Computed values

* SrZnSb2 (Pnma), r2SCAN structure, axes b < c < a: PBEsol + Boltzmann transport with a constant mean free path (remark: the same calculation in r2SCAN missed its lab check; without dispersion, so weakly bound layers or chains may lie too far apart; its Fermi surface is small, so slight doping could change this greatly) ordinary weak-field Hall coefficient at 295 K (negative if electron-like) (field along a) -234 ×10⁻¹⁰ m³/C, ordinary weak-field Hall coefficient at 295 K (negative if electron-like) (field along b) 240 ×10⁻¹⁰ m³/C, ordinary weak-field Hall coefficient at 295 K (negative if electron-like) (field along c) 58.4 ×10⁻¹⁰ m³/C, ordinary weak-field Hall coefficient at 295 K (negative if electron-like) (averaged over directions) 21.4 ×10⁻¹⁰ m³/C